Calculated properties

Si-Br acid hydrolysis of Si(SiH3)3-Br with H3O⁺ (halogen-etched Si cluster model, aqueous), +1 explicit H2O, [etchant] = 1 M, associative route by ωB97M-V/SMD//B3LYP-D4 (remark: this method missed its lab check; with so few waters the separated reactants lie too high, so the etchant seems too reactive) -> ΔEel(separated reactants → reactant complex) -14.5 kJ mol⁻¹, adduct-intermediate electronic energy measured from the reactants at infinite separation 13.6 kJ mol⁻¹, ΔE_elec of the product complex vs. separated reactants 40.4 kJ mol⁻¹